First-principles data

Crystal; Space group; Functional; Result
Cs3Re2OF10; I4/mmm; DFT (r2SCAN); "shortest Re–O bond length 1.83 Å; shortest Re–F bond length 1.95 Å; shortest Cs–F bond length 3.16 Å"
monoclinic Au7Sn; #12; DFT (r2SCAN); "elastic shear modulus 12.6 GPa; modulus of elasticity in tension 36.7 GPa; Poisson coefficient 0.45; mass per unit volume 17.1 g/cc; bulk modulus under hydrostatic loading 133 GPa; universal elastic anisotropy index 0.68"
monoclinic Ca3Cu3Ag; #12; DFT (r2SCAN); volume 22.4 Å^3/atom
monoclinic Na2BiInS4; #10; DFT (r2SCAN); formation enthalpy -0.97 eV per atom